First-principles data

Within HSE, BaMg2P2O8 in P-3 is found to have a calculated band gap of 6.65 eV.
monoclinic AgCd₃Pt in Cm was studied in WC, where its mean density of states in a window of roughly ±0.4 eV centred on E_F equals 0.279 states/eV per atom.
orthorhombic RhAsTe(010) surface in Pca2₁ (12.3-Å-thick slab) was studied in HSEsol, where its calculated lowest direct bandgap equals 0.949 eV.
Within GGA-PBEsol, a (11-20) film of GaZnAg (thickness ≈ 9 Å, Li substituted for the outermost Ag) is found to have a mean nearest-neighbor separation of 2.599 Å, a geometric thickness (center to center of the outermost atoms) of 7.377 Å and a substituent–host nearest-neighbor distance in the film of 2.682 Å.
Within DFT-LDA, the (001) surface of Ba2CaS3 in Immm (13.0 Å film) is found to have an E_vac − E_CBM of 1.19 eV.
Within HISS, hexagonal InAgSr(101̄0) surface in P6̄2m (6.7-Å-thick slab) is found to have an E_vac − E_F of 2.56 eV.
orthorhombic ZnCaSrAs₂(110) surface in Cmc2₁ (8.2-Å-thick slab) was studied in HSE, where its surface energy equals 0.94 J/m2.
Neutral O at an interstitial site in cubic CuCa₄ in Pm3̄m (Cu-rich limit, 40-atom supercell) was studied in GGA-PBEsol (remark: doubtful), where its formation enthalpy equals -5.27 eV.
A neutral Ca vacancy in SrCaTi2O6 in I-42m (40-atom cell, from the pure elements) was studied in r²SCAN, where its formation enthalpy equals 9.53 eV.
Within GGA-PBEsol, Y-site Ag in hexagonal yttrium disilicide (1 out of 8) is found to have a mean density of states in a window of roughly ±0.4 eV centred on E_F of 0.486 states/eV per atom.
Within PET-OMAD-S (machine-learned potential), triclinic Au₂C₃S₃ in P1̄ is found to have a cell volume per atom of 17.7 Å3/atom.
A neutral Ga-on-Rh antisite (14-fold site) in tetragonal GaRh₅Sc₂B₂ in P4/mbm (40 atoms per supercell) was studied in GGA-PBEsol, where its mean density of states in a window of roughly ±0.4 eV centred on E_F equals 0.327 states/eV per atom.
Fe substituting for Pt in SnPtO4 in I41md (25% Fe) was studied in LDA+U (remark: doubtful: the moment doesn't fit the electron count, so bands are partly filled on this k-mesh), where its total magnetization of the cell equals 4.753 Bohr magnetons and its largest atomic spin magnetic moment equals 4.146 Bohr magnetons.
Within GGA-PBEsol, trigonal AuPt₂Sr₆(112̄0) surface in P3̄1m (7.4-Å-thick slab) is found to have a surface energy of 0.62 J/m2.
A neutral Sn-on-Au antisite (10-fold site) in tetragonal SnCu₂Au₂ in I4mm (pure-element reservoirs, 25-atom supercell) was studied in HSE (remark: doubtful: it includes the strain energy of another functional's geometry), where its formation enthalpy equals 0.41 eV.
Within GGA-PBEsol, a (001) film of InCuAu (slab thickness of about 14 Å, indexed in the ordered cell, In atoms nearest the surface replaced with Sn) is found to have a calculated band gap of 0.00 eV.
monoclinic Cu₄Y₃Si₂ in C2/m was studied in GGA-PBEsol, where its cell volume per atom equals 17.9 Å3/atom.
Within DFT-LDA, tetragonal InNb₃ in P4/mmm is found to have a mean density of states in a window of roughly ±0.2 eV centred on E_F of 0.656 states/eV per atom.
hexagonal Al₃PtCo₂Zr₃(101̄0) surface in P6̄2m (12.0-Å-thick slab) was studied in HSE (remark: doubtful: it includes the strain energy of another functional's geometry), where its surface energy equals 2.24 J/m2.
Within r²SCAN, monoclinic CuNiZr₂(100) surface in P2₁/m (9.9-Å-thick slab) is found to have a mean density of states in a window of roughly ±0.2 eV centred on E_F of 0.883 states/eV per atom.
Within GGA-PBEsol, the (101) surface of Ru4FeIr4 in I4/mmm (3.4 Å film) is found to have a surface energy of 3.42 J/m2.
A neutral missing Ir atom (8-fold site) in tetragonal In₄RhIr₃ in I4/mmm (pure-element reservoirs, 32-atom supercell) was studied in GGA-PBEsol, where its formation enthalpy equals -0.08 eV.
monoclinic MoNb₁₀ in C2/m was studied in MACE-MPA-0 (machine-learned potential), where its lowest q = 0 optical phonon frequency ν_opt (minus sign if imaginary) equals 119.5 cm⁻¹.
orthorhombic ordered W₀.₇₅Mo₀.₂₅Si₂ in Cmmm was studied in DFT-LDA, where its mean density of states in a window of roughly ±0.4 eV centred on E_F equals 0.132 states/eV per atom.